Computed values

CaYSc2S4 [#10] by r2SCAN => position of the reflectivity dip 430 nm, dip reflectance 4 %
Y3PdAl3Ge2 [#189] by r2SCAN => position of the reflectivity dip 530 nm, dip reflectance 47 %
Mg6Ag10Zn [#162] by r2SCAN => position of the reflectivity dip 520 nm, dip reflectance 73 %
Ba2RuRhSi2 [#115] by r2SCAN+rVV10 => position of the reflectivity dip 580 nm, dip reflectance 28 %
Ag4SbS4 [#63] by r2SCAN => position of the reflectivity dip 660 nm, dip reflectance 23 %
Mg2ScS3 [#164] by r2SCAN => position of the reflectivity dip 620 nm, dip reflectance 9 %
TaNbGaC [#164] by r2SCAN => position of the reflectivity dip 530 nm, dip reflectance 46 %
LaPtZn [P-62m] by r2SCAN => position of the reflectivity dip 420 nm, dip reflectance 33 %
IrCuGaAl [Cmme] by r2SCAN => position of the reflectivity dip 480 nm, dip reflectance 48 %
Li2CuSn [F-43m] by r2SCAN => position of the reflectivity dip 530 nm, dip reflectance 3 %
UGa3 [#221] by r2SCAN => position of the reflectivity dip 720 nm, dip reflectance 54 %
Cu2AuGeS4 [#121] by r2SCAN => position of the reflectivity dip 470 nm, dip reflectance 21 %